Computed values

r2SCAN run on yttrium manganese germanide (YMn6Ge6) [P6/mmm, no. 191] finished: magnetic moment per atom = 0.00 μ_B/atom
r2SCAN run on yttrium iridium aluminum germanide (Y3IrAl3Ge2) [P-62m, no. 189] finished: magnetic moment per atom = 0.00 μ_B/atom
PBEsol run on ScHfSn intermetallic [P4/nmm, no. 129] finished: magnetic moment per atom = 0.00 μ_B/atom
r2SCAN run on Al2(CN2)C [P-4m2, no. 115] finished: magnetic moment per atom = 0.00 μ_B/atom
r2SCAN run on calcium palladium aluminum silicide (CaPdAlSi2) [I-4m2, no. 119] finished: magnetic moment per atom = 0.00 μ_B/atom
r2SCAN run on Mg4FeRh5 intermetallic [P4/mmm, no. 123] finished: magnetic moment per atom = 0.46 μ_B/atom
HSE06 run on rubidium tin oxide (Rb2Sn2O3) [R-3m, no. 166] finished: magnetic moment per atom = 0.00 μ_B/atom
PBEsol run on iridium aluminum silicide (IrAl2Si2) [C2/m, no. 12] finished: magnetic moment per atom = 0.00 μ_B/atom
r2SCAN0 run on strontium cadmium oxide (SrCd3O4) [Cmmm, no. 65] finished: magnetic moment per atom = 0.00 μ_B/atom
r2SCAN run on RhPd2Be3 intermetallic [P4/mmm, no. 123] finished: magnetic moment per atom = 0.00 μ_B/atom
r2SCAN run on Y3Cu2Ga3 [Cmcm] finished: magnetic moment per atom = 0.00 μ_B/atom
r2SCANh run on Al2Te4O11 [P21/c] finished: magnetic moment per atom = 0.00 μ_B/atom
r2SCAN run on lithium gold germanide (Li5Au6Ge) [Immm, no. 71] finished: magnetic moment per atom = 0.00 μ_B/atom
r2SCAN run on titanium tungsten boride (TiWB2) [Amm2, no. 38] finished: magnetic moment per atom = 0.00 μ_B/atom
r2SCAN run on cadmium scandium selenide (CdSc2Se4) [Fd-3m, no. 227] finished: magnetic moment per atom = 0.00 μ_B/atom
r2SCAN run on lutetium cobalt germanide (Lu3Co2Ge7) [Cmmm, no. 65] finished: magnetic moment per atom = 0.00 μ_B/atom
r2SCAN run on YHf2Co9 [R-3m] finished: magnetic moment per atom = 0.96 μ_B/atom
r2SCAN run on SrN2 (strontium diazenide) [I4/mmm, no. 139] finished: magnetic moment per atom = 0.00 μ_B/atom
r2SCANh run on Sr2Ti6O11N2 [Cm, no. 8] finished: magnetic moment per atom = 0.00 μ_B/atom
r2SCAN+rVV10 run on Mg4Te3S [P-4m2, no. 115] finished: magnetic moment per atom = 0.00 μ_B/atom
r2SCAN run on Ag3GeO4 [P-1, no. 2] finished: magnetic moment per atom = 0.00 μ_B/atom
r2SCAN run on BaSr4O5 [R-3m] finished: magnetic moment per atom = 0.00 μ_B/atom
r2SCAN run on silver tantalum oxide (AgTa3O8) [P21/c, no. 14] finished: magnetic moment per atom = 0.00 μ_B/atom
r2SCAN run on HoMgIn intermetallic [P-62m, no. 189] (remark: 4f moments left out) finished: magnetic moment per atom = 0.00 μ_B/atom